crystal, symmetry, system, theory, remark, electron band mass [mₑ]
ZrMo2O8, C2/c, "+3% biaxial strain in the (010) plane, other dimensions held", PBE, -, 1.72
MgZn₄O₅, Cm, "biaxial ε_∥ = +1%, (100) plane", AM05, -, 0.19
w-boron nitride, P6₃mc, "under biaxial strain of +1.5% in the (0001) plane, other dimensions fixed", LDA, -, 0.42
Zn₅S₄Se, I-4m2, "biaxial ε_∥ = +1.2%, (001) plane", mBJ, -, 0.25
LiScSe₂, Imma, -, WC, -, 0.41
Li2SiO3, Cmc21, -, r2SCAN, -, 0.57
HfSi₂O₆, C222, +2.4% shear deformation between [100] and [001], PBEsol, -, 0.57
ZrSn₂PtSe₈, C2/m, -, r2SCAN, doubtful, 0.32